First-principles data

We ran LDA on L12 FePd3 (ferromagnetic (111) sheets with alternating magnetization) and found that its calculated band gap is 0.00 eV. When FePd3 (Pm-3m) is measured, the band gap is 0 eV (a metal, no gap).